crystal; symmetry; method; bulk/shear modulus ratio; longitudinal sound velocity vL [km s⁻¹]; transverse acoustic velocity [km s⁻¹]; average elastic wave velocity vm [km s⁻¹]; ΘD [K]; lower limit of lattice thermal conductivity [W m⁻¹ K⁻¹]
KInGe2O6; C2/c; r²SCAN; 1.97; 5.75; 3.16; 3.52; 441; 1.2